Mg3V2O8 in Cmce, Pt substituting for V, 1 in 4 | PBEsol+SOC | total spin moment per cell 0.970 Bohr magnetons | maximum site-projected spin moment 0.401 Bohr magnetons | magnitude of the largest atomic orbital magnetic moment 0.219 Bohr magnetons
Ca1 Cl6 Cs1 Mn1 in C2, No. 5, neutral Cs self-interstitial, supercell size: 27 atoms | r2SCAN | total spin moment per cell 13 Bohr magnetons | maximum site-projected spin moment 4.569 Bohr magnetons
ordered Hg0.25Zn0.75Te in R3m, No. 160, Bi-for-Te substitution (site 4 of 4), 1 in every 16 substituted | PBEsol (remark: doubtful: the moment doesn't fit the electron count, so bands are partly filled on this k-mesh) | total spin moment per cell 0.511 Bohr magnetons | maximum site-projected spin moment 0.071 Bohr magnetons
Al4 Ge1 N6 Zn1 in Cm, No. 8, neutral Zn on the Al site (site 2 of 2), supercell size: 36 atoms | r²SCAN+rVV10 | total spin moment per cell 1 Bohr magnetons | maximum site-projected spin moment 0.190 Bohr magnetons
Ca1 Cu1 O4 Pt1 in Imma, No. 74, F-for-O substitution (4-fold site), 1 in every 16 substituted | v2-sregTM | total spin moment per cell 3 Bohr magnetons | maximum site-projected spin moment 0.546 Bohr magnetons
Ag2HgBr4 in I-42m, Se substituting for Br, 1 in 20 | PBEsol | total spin moment per cell 1 Bohr magnetons | maximum site-projected spin moment 0.276 Bohr magnetons
ilmenite-type magnesium metagermanate in R-3, No. 148, W-for-Ge substitution, 1 in every 8 substituted | r²SCAN+D3(BJ)-ATM | total spin moment per cell 2 Bohr magnetons | maximum site-projected spin moment 1.042 Bohr magnetons
Ba1 Cr1 O6 Se1 in C2, No. 5, neutral Ba self-interstitial, supercell size: 27 atoms | r2SCAN | total spin moment per cell 8.001 Bohr magnetons | maximum site-projected spin moment 2.746 Bohr magnetons
Ba1 F5 Y1 in C2/c, No. 15, Se-for-F substitution (2-fold site), 1 in every 20 substituted | r2SCAN | total spin moment per cell 1 Bohr magnetons | maximum site-projected spin moment 0.715 Bohr magnetons
O5 Y2 Zr1 in C2/c, No. 15, Cl-for-O substitution (site 3 of 3), 1 in every 20 substituted | PBEsol | total spin moment per cell 1 Bohr magnetons | maximum site-projected spin moment 0.166 Bohr magnetons
Mg2FeH6 (magnesium iron hydride) in Fm-3m, No. 225, neutral Fe vacancy, supercell size: 36 atoms | LDA (remark: doubtful: the moment doesn't fit the electron count, so bands are partly filled on this k-mesh) | total spin moment per cell 0.875 Bohr magnetons | maximum site-projected spin moment 0.058 Bohr magnetons
monoclinic Ba2CuSi2O7, neutral Ba vacancy, supercell size: 24 atoms | PBEsol+U | total spin moment per cell 0.000 Bohr magnetons | maximum site-projected spin moment 0.010 Bohr magnetons